crystal  symmetry  system  functional  remark  result
monoclinic HfO₂  P2₁/c, no. 14  substitutional Sr on the Hf site (Sr_Hf), spin magnetic moments of 0 and 1 μB in charge states 0 and -1, respectively, metastable in charge state 0  HISS  one charge is never the lowest (negative U)  ΔQ in the one-dimensional configuration coordinate diagram (0/-1) 5.21 amu^½ Å; largest shift in atomic position between the relaxed 0 and -1 charge states 0.59 Å
3R-MoS₂  -  interstitial N atom (Nᵢ)  G0W0@r2SCAN + r2SCAN+rVV10 relaxation energies  a lower state may be missing; not converged with the cell's size; not checked against measurements  trap level Et − Ev (−1/0) 0.66 eV
(101)-oriented alpha-cristobalite SiO₂ with 4.9 Q3 Si-OH surface sites per nm²  -  band of the bend of SH bonded to Hf (mixed with the torsion of OH bonded to Si; one mode per cell) at the reacting site after the step O-HfCl3* + H2S → O-HfCl2(SH)* + HCl (earlier: HfCl4 binds at O-H and loses Cl as HCl), cell covering 1.6 square nanometres  r2SCAN+rVV10  the product may have lower forms  weight of the assigned motion in the band 75 %
the reaction CH3OH* → CH3* + OH* on Al/Sc-terminated Al3Sc(111)  -  -  r2SCAN+rVV10//rev-vdW-DF2  not checked against measurements  ΔE of reaction with adsorbates at infinite separation -1.64 eV
aqueous cleavage of the Si-O bond of Si(CH3)3-OSiH3 (a cluster model of a low-k organosilicate) by water (helped by F⁻)  -  3 more waters included explicitly, 1 mol dm⁻³ etchant, proceeds directly with no adduct  B3LYP-D4/C-PCM  this method missed its lab check  increase in Gibbs energy at 25 °C across the pair of points setting the barrier in ωB97M-V 125.2 kJ mol⁻¹
H/Si(100)-(2×1) at 1 ML coverage (one H on each dimerized Si)  -  gain peak (mostly the umbrella of CH3 bonded to C) in the infrared difference spectrum (after less before, reacting groups only, field normal to the surface, 20 cm-1 line width) of the step Si-H* + Hf(NEtMe)4 → Si-Hf(NEtMe)3* + HNEtMe, cell covering 1.2 square nanometres  r2SCAN+rVV10  not checked against measurements; this method's intensities are noisy on Si and Ge, and weak ones by twofold or more; the product may have lower forms  gain in integrated IR intensity per cell, taken as that of one line of matching height 9.7 km/mol
w-InN  -  substitutional Ce on the In site (Ce_In)  HSE06  -  nearest-neighbour distance dNN of Ce (neighbour: N), charge +1 2.20 Å; distance of the Ce atom from the lattice site, charge +1 0.06 Å
two-atom system of uncharged B and Sb in free space  -  energies in the center-of-mass system, collision at zero impact parameter, lowest state found  scalar-relativistic PBE0  not checked against measurements  r_min(E = 1000 eV) 0.4025 Å; r_min(E = 3000 eV) 0.2543 Å
interstitial O₂ in a-In₂O₃  -  located by a void, where at net charge 0 it sits as triplet molecular O₂, one O free of metal bonds and the other forming a 2.54 Å In–O bond, electron chemical potential at the CBM, gaseous O₂ as reference state  r2SCAN  a learned potential made the glass; not checked against measurements, and a related check on crystals missed; without dispersion; one site in one model  E_f (q = 0) 0.74 eV; E_f (q = -1) 0.52 eV
Σ5 (430)/(100)[001] asymmetric tilt grain boundary in rock-salt TiN  -  -  r2SCAN  -  largest interstitial site radius, taken to the nearest atomic centre rather than the atom's surface 2.37 Å
the reaction SiBr3N(CH3)2* → SiBr2N(CH3)2* + Br* on Si-terminated C49-TiSi2(021) (axes a < c < b)  -  -  r2SCAN+rVV10//rev-vdW-DF2  the same calculation in rev-vdW-DF2 missed its lab check  barrier height from the adsorbed reactant to the transition state 0.52 eV; transition-state energy referenced to the vapour-phase reactant -0.24 eV
cubic Cu₂O  Pn3̄m, no. 224  interstitial In atom (Inᵢ), ground-state configuration along the migration path  r2SCAN  a rival form or path lies close; not checked against measurements  relaxation volume in charge state +1 with the Fermi level at the valence band maximum 22.2 Å^3; charge-state +1 relaxation volume, Fermi level pinned to the conduction band edge 25.1 Å^3
reaction MoO2Cl2* + Si* → MoO2Cl* + SiCl* on tetragonal MoSi2(110)  -  -  non-spin-polarized r2SCAN+rVV10//rev-vdW-DF2 in VASP  the same calculation in rev-vdW-DF2 missed its lab check; these minima needn't be the lowest  forward energy barrier measured from the nearest reactant-side minimum along the reaction path 0.273 eV; Ea,rev from the local minimum directly following the TS 0.023 eV
(0001) surface of wurtzite CoO bearing 5.7 bridging OH groups per square nanometre, representing cobalt native oxide  -  reaction Ru(EtCp)2 → C14H17Ru* + H* (by C-H scission, and then H2O leaves to the gas; Ru(EtCp)2 = bis(ethylcyclopentadienyl)ruthenium) at a full inhibitor layer of acetylacetone (enol) (bound by Hacac + OH* → C5H7O2* + H2O; 2.8 per nm²), less one molecule per cell,, 10 Pa gas pressure, 1.40 nm² cell  transition-state theory on rev-vdW-DF2//r2SCAN+rVV10  not checked against measurements; an unconfirmed saddle; this method nearly closes the oxide's gap; with estimated vibrations  Arrhenius parameter Ea for the rate constant from the adsorbed state at 250 °C 1.12 eV; log10 k_fwd (k_fwd in s⁻¹, adsorbed reactant) at 250 °C 2.1; log10(k_rev/s⁻¹) at 250 °C 12.1; log10 of the probability of reaction per gas-surface collision at 250 °C -11.3
Cl atom adsorbed on the Ru(0001) surface  -  -  rev-vdW-DF2  -  change in zero-point energy upon adsorption 0.03 eV; q_ads (Bader) -0.44 e; ΔΦ_ads at an area of 1.02 nm² per adsorbate -0.08 eV; ω_max of the adsorbate (harmonic) 249 cm^-1
amorphous 1:3:6 indium-gallium-zinc oxide  -  Zn atom (bonded to 4 O; 2.97 Å from the defect) at interstitial H (charge -1; as a hydroxyl; nearest metals Zn at 2.4 Å, Zn at 2.5 Å, Zn at 2.6 Å, Ga at 2.6 Å and Zn at 3.0 Å)  HSE06 on r2SCAN geometries  such values missed their lab check; a learned potential made the glass; metals trap two of the electrons, and in HSE06 such forms are almost never as stable as charge +1; includes a lasting rearrangement of the glass  electric quadrupole interaction constant C_Q(⁶⁷Zn) 22.5 MHz